Simulation summary

## YAgOSe (R-3m), (11-20) surface, 5.9 Å film
HSE06 hybrid DFT results
remark: doubtful: the cells may differ in a second way, such as a distortion that only some of them made, so their differences needn't come from the stated change
surface energy: 0.60 J/m²

## B6 Cr1 V2 (P6/mmm, No. 191), (10-10) facet, 4.4 Å thin film
SevenNet-0 (machine-learned potential) results
surface energy: 3.02 J/m²

## Mg1 Rh1 Si2 (Cmcm, No. 63), (010) facet, 8.9 Å thin film
DFT-LDA results
work function: 3.82 eV

## Ge1 N2 Sr1 (I-42d, No. 122), neutral germanium monovacancy (V_{Ge}), 32 atoms per supercell
r2SCAN meta-GGA results
calculated widest gap near the Fermi level: 1.355 eV
calculated gap between filled and empty levels: 0.578 eV

## Bi1 O4 Ta1 (P-1, No. 2), substitutional lithium impurity at the bismuth site (Li_{Bi}) (site 2 of 2), 1/4 substitution
DFT-LDA results
remark: doubtful: it includes the strain energy of another functional's geometry
substitution energy: 1.77 eV

## Cd2 Fe1 Mn7 Ta2 (Pm, No. 6)
GGA-PBEsol results
net magnetic moment: 0.47 μB per atom

## Al4 Mn1 Ru5 (P4/mmm, No. 123), (110) facet, 4.2 Å thin film
r2SCAN meta-GGA results
remark: doubtful: it includes the strain energy of another functional's geometry
surface energy: 2.51 J/m²

## Au4 Pd3 (Immm, No. 71)
r2SCAN meta-GGA results
volume: 16.4 Å³ per atom

## ordered Cd0.5Zn0.5Se (I-42d, No. 122), neutral selenium interstitial (Se_{i}), 32 atoms per supercell, pure elements as reference
HSE06 hybrid DFT results
formation energy: 1.89 eV

## Si1 Te1 (R-3m, No. 166), 2D slab, thickness of 2 layers
rev-vdW-DF2 results
remark: doubtful
work function: 4.05 eV

## Al5P3As2 (Cm)
PBEsol+D3(BJ) results
remark: doubtful: it includes the strain energy of another functional's geometry
formation energy: -0.44 eV per atom

## KLiNb2O6 (R3)
r2SCAN meta-GGA results
mean electron effective mass: 1.08 electron masses